Crystal; Space group; Case; Theory; Electron affinity [eV]
CaMgSbI; -; freestanding sheet; HSE06; 3.47
(010)-oriented Cd2Zn3S5 surface; Cm; film thickness 3.9 Å; r2SCAN+D3(BJ); 3.39